Calculated properties

monoclinic WSTe (C2/m, no. 12) | r2SCAN+rVV10 | mean distance between the W site and its first-shell neighbors: 2.424 Å
monoclinic Ag$_2$W$_3$Mo$_3$O$_{16}$ (C2, no. 5) | DFT (r2SCAN) | mean distance between the W site and its first-shell neighbors: 1.859 Å